## WMoTe4, atomically thin sheet, biaxial in-plane strain ε = -0.75%
SevenNet-l3i5 (machine-learned potential) results
energy relative to the unstrained structure: 1.053 meV/atom
mean in-plane stress (σxx + σyy)/2 (negative in compression): -0.634 N/m

## tetragonal Li2VSe2 (P-4m2), shear strain of +4.5% between the [001] and [100] directions
SevenNet-l3i5 (machine-learned potential) results
energy relative to the unstrained structure: 1.697 meV/atom
σ_shear: 0.578 GPa

## monoclinic Cd3STe2 (Cm), (001) plane strained biaxially by +2.4%
Stillinger-Weber (force field) results
energy relative to the unstrained structure: 9.761 meV/atom
average in-plane normal stress (+ tensile, − compressive): 2.074 GPa

## monoclinic GeSi2O6 (C2), (001) plane strained biaxially by +2%
rigid-ion Morse (force field) results
energy relative to the unstrained structure: 2.464 meV/atom
average in-plane normal stress (+ tensile, − compressive): 1.424 GPa

## tetragonal BaFeCoAs2 (I-4m2), (100) plane strained biaxially by -2.4%
MACE-MPA-0 (machine-learned potential) results
energy relative to the unstrained structure: 10.48 meV/atom
average in-plane normal stress (+ tensile, − compressive): -3.586 GPa

## wurtzite mercury sulfide, -3.6% strain along the [11-20] axis, no transverse cell relaxation
PET-MAD-S 1.6 (machine-learned potential) results
energy relative to the unstrained structure: 7.909 meV/atom
uniaxial normal stress (compression negative): -2.661 GPa

## monoclinic DyTaO4 (dysprosium tantalate) (P2/c), -1% uniaxial deformation along [010]
CHGNet 0.3.0 (machine-learned potential) results
remark: not the ground state
energy relative to the unstrained structure: 0.491 meV/atom
uniaxial normal stress (compression negative): -1.171 GPa

## trigonal InGaAlSb3 (P3m1), shear strain of +2.25% between the [1-100] and [0001] directions
DFT-PBE results
energy relative to the unstrained structure: 1.077 meV/atom
σ_shear: 0.480 GPa

## rhombohedral NaGdSSe (R3m), under biaxial strain of +3% in the (0001) plane, other dimensions fixed
MACE-MPA-0 (machine-learned potential) results
energy relative to the unstrained structure: 14.34 meV/atom
average in-plane normal stress (+ tensile, − compressive): 2.881 GPa

## orthorhombic GaAlPAs (Pmm2), (001) plane strained biaxially by +1%
GFN1-xTB (tight binding) results
energy relative to the unstrained structure: 1.297 meV/atom
average in-plane normal stress (+ tensile, − compressive): 0.896 GPa

## orthorhombic In2Sb2Se3Te3 (Imm2), -1% uniaxial deformation along [001]
DFT-r2SCAN results
energy relative to the unstrained structure: 0.352 meV/atom
uniaxial normal stress (compression negative): -0.357 GPa

## rhombohedral Zn2NCl (R3m), (0001) plane strained biaxially by +2%
PET-OMat-S+D3(BJ) (machine-learned potential) results
energy relative to the unstrained structure: 7.716 meV/atom
average in-plane normal stress (+ tensile, − compressive): 3.552 GPa

## Zr2TaNbSi4 (P2/m), +1% biaxial strain in the (100) plane
PET-OMAD-S (machine-learned potential) results
energy relative to the unstrained structure: 1.066 meV/atom
average in-plane normal stress (+ tensile, − compressive): 0.938 GPa

## trigonal Ge2Sc2Te5 (P-3m1), under biaxial strain of +2.4% in the (0001) plane, other dimensions fixed
DFT (LDA) results
energy relative to the unstrained structure: 10.19 meV/atom
average in-plane normal stress (+ tensile, − compressive): 2.370 GPa

## HfPtSe3Te, sheet, +0.8% biaxial strain in its plane
DFT-PBEsol results
energy relative to the unstrained structure: 0.932 meV/atom
mean in-plane stress (σxx + σyy)/2 (negative in compression): 0.563 N/m

## rhombohedral Ta7Fe6 (R-3m), (0001) plane strained biaxially by -0.8%
EAM (force field) results
energy relative to the unstrained structure: 1.956 meV/atom
average in-plane normal stress (+ tensile, − compressive): -2.734 GPa

## nitratine (NaNO3) (R-3c), -1% biaxial strain in the (0001) plane
PET-MAD-S 1.6 (machine-learned potential) results
energy relative to the unstrained structure: 0.554 meV/atom
average in-plane normal stress (+ tensile, − compressive): -0.747 GPa

## monoclinic Pb2Sn8Se5Te5 (Cm), (001) plane strained biaxially by -1.6%
DFT (LDA) results
energy relative to the unstrained structure: 3.793 meV/atom
average in-plane normal stress (+ tensile, − compressive): -1.390 GPa

## cubic Li4CoF7 (F-43m), (001) plane strained biaxially by -0.75%
PET-OMat-S (machine-learned potential) results
energy relative to the unstrained structure: 0.270 meV/atom
average in-plane normal stress (+ tensile, − compressive): -0.470 GPa

## tetragonal calcium titanate perovskite, (001) plane strained biaxially by +1.2%
DFT-PBEsol results
energy relative to the unstrained structure: 2.974 meV/atom
average in-plane normal stress (+ tensile, − compressive): 3.746 GPa

## FeNiB2 (Pmn21), +1.5% uniaxial strain along [100]
CHGNet 0.3.0 (machine-learned potential) results
energy relative to the unstrained structure: 0.814 meV/atom
uniaxial normal stress (compression negative): 2.062 GPa

## rhombohedral Fe3Co3Si2 (R3m), under biaxial strain of -4.5% in the (0001) plane, other dimensions fixed
PET-OMat-S (machine-learned potential) results
energy relative to the unstrained structure: 77.36 meV/atom
average in-plane normal stress (+ tensile, − compressive): -27.80 GPa

## Hf2ZrNbN4 (Cmmm), -3% uniaxial strain along [001]
PET-OMAD-S (machine-learned potential) results
energy relative to the unstrained structure: 9.804 meV/atom
uniaxial normal stress (compression negative): -9.555 GPa

## tetragonal HfO2 (hafnium oxide) (P42/nmc), +2% uniaxial deformation along [001]
DFT-PBEsol results
energy relative to the unstrained structure: 3.800 meV/atom
uniaxial normal stress (compression negative): 5.814 GPa

## tetragonal HfZrO4 (HZO) (P-4m2), (001) plane strained biaxially by +2%
PET-OMat-S (machine-learned potential) results
energy relative to the unstrained structure: 15.13 meV/atom
average in-plane normal stress (+ tensile, − compressive): 10.25 GPa

## hexagonal HfWN2 (P-6), (0001) plane strained biaxially by +2.25%
PET-MAD-S 1.6 (machine-learned potential) results
energy relative to the unstrained structure: 20.14 meV/atom
average in-plane normal stress (+ tensile, − compressive): 12.25 GPa

## monoclinic MnSeTe (P21/c), +2.4% strain along the [001] axis, no transverse cell relaxation
DFT-PBEsol results
remark: doubtful
energy relative to the unstrained structure: 4.805 meV/atom

## hcp ruthenium, under biaxial strain of +2.25% in the (10-10) plane, other dimensions fixed
PET-OMAD-S (machine-learned potential) results
energy relative to the unstrained structure: 31.41 meV/atom
average in-plane normal stress (+ tensile, − compressive): 16.02 GPa

## trigonal Ni3AgIn6 (P3m1), (11-20) plane strained biaxially by -2.4%
PET-MAD-S 1.6 (machine-learned potential) results
energy relative to the unstrained structure: 11.45 meV/atom
average in-plane normal stress (+ tensile, − compressive): -4.359 GPa

## MgZnO2 (I-42d), +1% biaxial strain in the (100) plane, other dimensions held
PBE+D3 results
energy relative to the unstrained structure: 1.729 meV/atom
average in-plane normal stress (+ tensile, − compressive): 2.186 GPa

## hexagonal AgAl (P-6m2), (0001) plane strained biaxially by -2%
TPSS results
remark: doubtful
energy relative to the unstrained structure: 6.361 meV/atom

## orthorhombic ZrAlB4 (Pmmm), under biaxial strain of +2% in the (001) plane, other dimensions fixed
PET-MAD-S 1.6 (machine-learned potential) results
energy relative to the unstrained structure: 9.989 meV/atom
average in-plane normal stress (+ tensile, − compressive): 8.116 GPa